First-principles data

- TaCu5 (P4/mmm): OFR2 volume 12.5 Å³/atom
- D03 Cu₃Al, ε_[111] = +1%, uniaxial: MS1 calculated band gap 0.00 eV
- 2H-NbS₂, ε_[11̄00] = +0.75%, uniaxial: rev-vdW-DF2 density of states within about 0.2 eV of the Fermi level 0.910 states/eV per atom, energy relative to the unstrained cell 0.487 meV/atom, uniaxial stress, positive in tension 1.191 GPa
- Li₂PbF₆ (P321, trigonal): r2SCAN static dielectric constant 7.7
- Pb₂VMo₂Se₁₀ (P3̄m1, trigonal): HSE06 magnetic moment 0.06 μB/atom
- Fe3Ni2 (P-3m1): PBEsol lattice constant a 3.855 Å, lattice constant c 4.772 Å, density 7.705 g/cm³, mean distance to the nearest neighbour 2.332 Å
- BaHfPb₂O₆ (F4̄3m, cubic): AM05 (remark: doubtful) hole mass (harmonic mean over directions) 1.464 m_e
- Mn₂GeIn (P4/mmm, tetragonal): HSE06 density of states within about 0.2 eV of the Fermi level 0.357 states/eV per atom, spin polarisation near the Fermi level -16.62 %, largest spin moment on one atom 3.419 μB
- W₂Mo₂CrC₅ (Cm, monoclinic): r2SCAN density of states within about 0.4 eV of the Fermi level 0.221 states/eV per atom, energy relative to the Amm2 order with 25% unlike pairs -6.384 meV/atom
- Sc₄RhCo₂Hg (R3̄m, rhombohedral): r2SCAN formation energy -0.52 eV/atom
- Ti₃Sb (Pm3̄n, cubic), (001) biaxial strain, ε = -0.8%: PET-OMat-S (machine-learned potential) energy relative to the unstrained cell 1.229 meV/atom, mean in-plane stress, positive in tension -1.423 GPa
- In₂BAs₃ (I4/mmm, tetragonal): HSE06 formation energy 0.46 eV/atom
- Al₃PO₇ (R3m, rhombohedral): PBEsol formation energy -2.90 eV/atom
- C₃H₆N₁₀O₃ (P1, triclinic), pressurized to 6 GPa: optB88-vdW (remark: doubtful) electron effective mass 4.67 m_e
- Si₄H₈N₂S₂ (C2/c, monoclinic), (100) biaxial strain, ε = -3%: r2SCAN+rVV10 volume 13.2 Å³/atom
- TlNO₂ (P3₁21, trigonal), (0001) biaxial strain, ε = +2.4%: PBEsol calculated band gap 1.47 eV